First-principles data

| Formula | Space group | Case | Functional | Remark | Result | experiment |
|---|---|---|---|---|---|---|
| HgGa2Se2 | R-3m | - | rev-vdW-DF2 | - | cell volume per atom 27.4 A^3/atom | - |
| silver tungstate | P-1 | - | r2SCAN | - | magnetic moment per atom 0.00 μB per atom | - |
| NbIr5(131) surface | Cmmm | - | r2SCAN | - | specific surface energy 2.62 J/m2 | - |
| Cu5GeO4(10-2) surface | P2_1/c | - | r2SCAN | - | specific surface energy 0.52 J/m2 | - |
| C-type lutetium oxide | - | - | an estimate of Ce³⁺'s light (r2SCAN+U ΔSCF and a learned potential's force constants) | - | estimated Ce³⁺ Stokes shift 0.40 eV; estimated spectral width of each of the two luminescence bands of trivalent cerium at 300 K 276 meV | - |
| TaCu3 | Pm-3m | - | r2SCAN | - | mass density 11.47 g/cm3; cohesive energy per atom 4.52 eV per atom; DOS(EF) 1.422 per eV per atom | - |
| thortveitite-type cadmium pyrovanadate(110) surface | - | - | RPBE | - | H adsorption energy (RPBE) 0.32 eV | - |
| chalcopyrite cadmium silicon arsenide | I-42d | - | derived from a search for surface states (r2SCAN) | may differ on a face or cut of like energy | surface band gap as a percentage of the bulk gap at the semi-local level 80 % | - |
| BaSrZnWO6(100) surface | F-43m | against: InP | r2SCAN+rVV10 | about 1.1 eV more on a face of like energy; the crystal distorts in a learned potential | ionization potential (semilocal DFT) 4.44 eV; electron affinity Eea calculated with a semilocal XC functional 1.10 eV | - |
| perovskite neodymium manganite | - | - | HSE06 | 4f levels left out | calculated bandgap energy 2.88 eV | - |
| LaSbO | P21/m | - | HSE06 with spin-orbit coupling | - | HSE06+SOC band gap 0.22 eV | - |
| RbGdHgS3 | Cmcm | - | HSE06 | - | calculated Eg (direct) 2.92 eV; calculated band gap in the presence of spin-orbit coupling 2.87 eV | - |
| KPd5Sb3 | Cmcm | - | r2SCAN | - | formation energy per atom -0.51 eV per atom | - |
| copper cadmium tin selenide | I-42m | - | LDA | - | average surface energy γ_avg of the Wulff particle 0.51 J/m2; proportion of the equilibrium particle surface occupied by the dominant facet type 27 %; flatness of the equilibrium crystal habit 1.283; elongation of the equilibrium morphology 1; Wulff shape sphericity Ψ 0.95; energy of formation of a 5 nm nanocrystal -0.231 eV per atom | - |
| Sc5Rh2In4(130) surface | Pbam | - | r2SCAN | - | WF 4.00 eV | - |
| Zn3Te2Se | Imm2 | - | r2SCAN | no self-trapped carrier was found | hole self-trapping energy 0.00 eV | - |
| MgZn26S27 | F-43m | - | r2SCANh | - | formation energy per atom -1.05 eV per atom | - |
| Fe31Pd32Si | I4/mmm | - | r2SCAN | - | formation energy per atom -0.13 eV per atom | - |
| monoclinic zirconium molybdate | C2/c | - | HSEsol | - | magnetic moment per atom 0.00 μB per atom | - |
| discandium carbide | R-3m | - | r2SCAN | - | mass density 3.18 g/cm3; cohesive energy per atom 5.80 eV per atom; DOS(EF) 0.544 per eV per atom | - |
| Na2CuP | Cmcm | - | HSE06 | - | calculated Eg (direct) 1.49 eV | - |
| Ga2VO4 | Imma | - | HSE06 | - | calculated Eg (direct) 0.82 eV; mass density 5.81 g/cm3; energy relative to competing phases 58 meV atom⁻¹ | - |
| Zr10Sn3Bi3 | P-62m | - | r2SCAN+rVV10 | - | mass density 8.54 g/cm3; energy relative to competing phases 7 meV atom⁻¹; cohesive energy per atom 5.43 eV per atom; DOS(EF) 0.62 per eV per atom | - |
| CeIn3 | Pm-3m | - | r2SCAN | - | formation energy per atom -0.54 eV per atom | formation enthalpy -47.88 kcal/mol (AuCu3 type, 298 K, DTA) |
| Na2ZrS3 | C2/m | - | r2SCAN | - | formation energy per atom -1.72 eV per atom | - |
| Sc4NiIr3 | I4/mmm | (101) surface | r2SCAN | - | WF 3.65 eV | - |
| ordered Mg0.25Hg0.25Zn0.5S | I-42m | interstitial copper | r2SCAN, against HSE06's band edges | - | defect donor level below the conduction band edge 0.37 eV; deepest defect level measured from the nearest band edge 0.37 eV | - |
| L10 NbIr(101) surface | - | - | r2SCAN+rVV10 | - | specific surface energy 2.70 J/m2 | - |
| Ag2S3(111) surface | Fdd2 | - | r2SCAN+rVV10 | - | specific surface energy 0.35 J/m2 | - |
| Sr3LaZnRuO8 | Amm2 | - | r2SCAN | - | formation energy per atom -2.58 eV per atom | - |
| CaFeO(AsO4) | C2/c | - | r2SCAN+U | - | magnetic moment per atom 0.00 μB per atom | - |
| HfTa4Mo5 | P4/mmm | - | r2SCAN | - | rigidity modulus 61 GPa; E-modulus 167 GPa | - |